First-principles data

formula	symmetry	case	theory	magnetic moment [μB/atom]
SrB2MnO6	No. 148	UUD spin structure	DFT (r2SCAN)	0.10
Co3Pt2Ni	P3m1	-	optB86b-vdW	1.07
USn	No. 123	-	optB86b-vdW	1.26
MnPtNiSn	F-43m	at 4 GPa	DFT (LDA)	0.98